First-principles data

trigonal ordered Cd₀.₅Hg₀.₅Se₀.₂₅Te₀.₇₅ (P3m1) by MACE-MPA-0 (machine-learned potential) => V/N 35.5 Å³ per atom
rhombohedral RbBiIn₂I₆ (R3) by HISS => calculated VBM–CBM gap 2.62 eV
tetragonal V₄CoAg (P4/mmm) by DFT-r2SCAN => average DOS within approximately ±0.2 eV of the Fermi level 1.070 states/eV per atom
cubic Pt₇Cu (Fm3̄m) by DFT-PBEsol (remark: without LO-TO splitting) => highest phonon wavenumber at q = 0 (without LO–TO splitting) 212 1/cm
greenockite (cadmium sulphide), +0.5% uniaxial strain along [1-100] by DFT-HSE06 => calculated VBM–CBM gap 1.98 eV; vs experiment: unstrained CdS (wurtzite, P63mc): band gap = 2.5 eV
Cu3Au-type VPt₃, -1.5% uniaxial strain along [001] by WC => average DOS within approximately ±0.2 eV of the Fermi level 1.097 states/eV per atom, near-E_F spin polarization 73.71 %, maximum atom-resolved spin moment 1.416 Bohr magnetons; vs experiment: unstrained VPt3 (phase not stated): ordered moment = 1 μB (for V, 1.7 K, atomically ordered)
monoclinic BaSr₂NiO₄ (C2/c), at 2.5 GPa by DFT-r2SCAN => V/N 16.0 Å³ per atom
orthorhombic Al₅Sb₃Te₃ (Pmm2) by DFT-PBEsol (remark: doubtful) => static k value 12.0